Crystal  Space group  System  Method  Volume [Å³/atom]
tetragonal Na2HgSe2  I4/mmm  -0.8% biaxial strain in the (001) plane  PET-OMat-S (machine-learned potential)  30
tetragonal PtPd2Cu  P4/mmm  -  r2SCAN  14
trigonal Si3C  P3m1  at 20 GPa  PBEsol  12
WB4  P63/mmc  -  TM  8